First-principles data

1. monoclinic Pt2Al9 [P21/c], +1.5% biaxial strain parallel to (001): DFT (PBEsol) longest distance from Al to its first shell of neighbours 3.171 Å, strain normal to the (001) plane -1.258 %